DFT results

## HgCd3Se4 (P-4m2)
GGA-PBEsol results
remark: without spin-orbit coupling
calculated band gap: 0.07 eV

## rhombohedral CdAlAsSe (R3m, No. 160)
the study of doping limits (r²SCAN+rVV10, against HSE06's band edges) results
n-type doping limit below the conduction-band bottom: 0.13 eV
p-type doping limit above the valence-band top: 0.63 eV
higher doping limit: 0.63 eV

## GaCrTeO6 (P42nm)
HSE06 hybrid DFT results
calculated band gap: 3.58 eV

## tetragonal La5CuAg4 (P4/mmm, No. 123)
r2SCAN meta-GGA results
volume: 27.0 Å³/atom

## Ag2ZnSiTeS3 (Cm)
r²SCAN+rVV10 results
density: 4.95 g/cm³
energy above competing phases: 107 meV/atom
cohesive energy: 3.52 eV/atom

## cubic Tm3CdN (211) (Pm-3m, No. 221)
r2SCAN meta-GGA results
work function: 3.17 eV

## tetragonal MgCd2Te3 (I-4m2, No. 119)
r²SCAN+rVV10 results
density: 5.11 g/cm³
energy above competing phases: 2 meV/atom
cohesive energy: 2.68 eV/atom

## hexagonal CuPbAs (P-6m2, No. 187)
r2SCAN meta-GGA results
bulk modulus: 72 GPa

## orthorhombic NbNiGe (Pnma, No. 62), neutral niobium vacancy (VNb)
r2SCAN meta-GGA results
change of the net moment by a vacancy: 0.00 μB

## samarium gallium garnet (Sm3Ga5O12)
r2SCAN meta-GGA results
volume: 12.0 Å³/atom

## tetragonal ZrNbGe (001) (I4/mmm, No. 139)
r2SCAN meta-GGA results
work function: 2.98 eV

## orthorhombic MnFeGaO4 (Imma, No. 74)
r²SCAN+U results
shear modulus: 77 GPa
Young's modulus: 203 GPa

## tetragonal TiVCu (P4/nmm, No. 129)
r2SCAN meta-GGA results
density: 6.42 g/cm³
energy above competing phases: -1 meV/atom
cohesive energy: 4.51 eV/atom
states at Fermi level: 0.82 per eV per atom

## monoclinic Hf2CuSi2 (001) (C2/m, No. 12)
r2SCAN meta-GGA results
surface energy: 1.95 J/m2

## D022-scandium trialuminide (I4/mmm, No. 139)
r²SCAN+rVV10 results
net moment: 0.00 μB/atom

## monoclinic Ag40AlSb7S32 (Cm, No. 8)
r²SCANh results
volume: 21.4 Å³/atom